First-principles data

We ran PBEsol ΔSCF on r²SCAN+rVV10 geometries on a C atom (in C2H6InO3; bonded to 3 H and O) of the adsorbed product of the step O-InMe2* + O3 → O-InMe(OOOMe)* (earlier: InMe3 binds at O-H and loses Me as CH4) on α-cristobalite SiO2 (101) with silanol number α_OH = 4.9 nm⁻² (single silanols) (at a coverage of 0.61/nm²) (remark: its lab check passed, but had no case like this; the product may have lower forms) and found that its C 1s core-level binding energy (CLBE, from the surface's pre-adsorption vacuum level, aligned to one measured peak) is 291.98 eV.
When a C atom (bonded to 3 H and N; one of 4 alike) of intact adsorbed SiMe2(NMe2)2 on fluorinated monoclinic HfO2(-111), with 18.3 F per nm² (coverage 0.76 per nm²) is calculated with HSE06 ΔSCF on r²SCAN+rVV10 geometries (remark: its lab check passed, but had no case like this; the surface is metastable, as it has a lower form; a bond of the surface opens), the C 1s core-level binding energy (CLBE, from the surface's pre-adsorption vacuum level, aligned to one measured peak) is 293.01 eV.
When a C atom (in C4O4W; bonded to O and W, and to 2 Ru of the surface; one of 2 alike) of the adsorbed product of the step W(CO)5* → W(CO)4* + CO* (earlier: W(CO)6 dissociates at its bond to CO) on adsorbate-free Ru (0001) facet (at a coverage of 0.99/nm²) is calculated with RPBE ΔSCF on r²SCAN+rVV10 geometries (remark: its lab check passed, but had no case like this; the product may have lower forms), the C 1s BE (vs. E_F, one-point calibration to experiment) is 284.97 eV.